- clean Ru(0001), surface Ru atom (bonded to 9 Ru, and to N of the adsorbate; 0.1 Å above the adsorbate-free surface's top heavy atom) beside reacted SiH2(NEt2)2 (split into C8H20N2Si (on Ru) and 2 × H (on Ru)), surface concentration Γ = 0.63 nm⁻²: RPBE ΔSCF on r2SCAN+rVV10 geometries (remark: its lab check passed, but had no case like this; other products may be lower) Ru 3d5/2 core-level binding energy relative to E_F (calibrated against one experimental peak) 279.81 eV, ΔE_B(Ru 3d5/2) relative to the substrate line -0.18 eV
- bare RuAl(110): PBEsol ΔSCF on r2SCAN+rVV10 geometries (remark: its lab check passed, but had no case like this; its calibration, in a metal, may not carry over) BE(Ru 3d5/2, bulk interior) rel. to E_F, calibrated to one expt. line 278.68 eV, BE(Al 2p3/2, bulk interior) rel. to E_F, calibrated to one expt. line 71.67 eV